{"formula": "PdPbF6", "sg": "R-3", "case": "-2% biaxial strain in the (0001) plane", "xc": "PBEsol", "lowest optical phonon at the zone centre (negative if imaginary) [cm⁻¹]": 91.68, "mean electronic relative permittivity": 3.937, "long-wavelength refractive index (mean over directions)": 1.984}
{"formula": "ordered Mg0.5Cd0.5Te", "sg": "P-4m2", "xc": "PBEsol", "lowest optical phonon at the zone centre (negative if imaginary) [cm⁻¹]": 42.58, "mean lattice thermal conductivity at 300 K [W/(m K)]": 5.159, "lattice thermal conductivity across the c axis at 300 K [W/(m K)]": 5.287, "lattice thermal conductivity along the c axis at 300 K [W/(m K)]": 4.902, "mean lattice thermal conductivity at 300 K with a single isotope of each element [W/(m K)]": 5.258}
{"formula": "Co5Al4Ge", "sg": "P4/mmm", "case": "-0.5% uniaxial strain along [001]", "xc": "MACE-MPA-0 (machine-learned potential)", "lowest optical phonon at the zone centre (negative if imaginary) [cm⁻¹]": 93.48}
{"formula": "scheelite CaWO4", "xc": "HSE06", "lowest optical phonon at the zone centre (negative if imaginary) [cm⁻¹]": 84.83}
{"formula": "TiRu2Al3", "sg": "P4/mmm", "xc": "PBEsol", "lowest optical phonon at the zone centre (negative if imaginary) [cm⁻¹]": 116.4, "resistivity from phonons at 300 K (in the basal plane) [μΩ cm]": 17.15, "resistivity from phonons at 300 K (along c) [μΩ cm]": 37.11, "electron-phonon coupling constant λ": 0.360, "electrons' mean free path at 300 K [nm]": 5.487}
{"formula": "LaNiAl3", "sg": "I-4m2", "case": "on the lattice of LaNiGa3", "xc": "r2SCAN", "lowest optical phonon at the zone centre (negative if imaginary) [cm⁻¹]": 51.86}
{"formula": "PdCu2", "sg": "C2/m", "xc": "MEAM (force field)", "lowest optical phonon at the zone centre (negative if imaginary) [cm⁻¹]": 111.9}
{"formula": "ZnIn2Se4", "sg": "P-42m", "case": "+1% biaxial strain in the (001) plane", "xc": "r2SCAN", "lowest optical phonon at the zone centre (negative if imaginary) [cm⁻¹]": 55.88}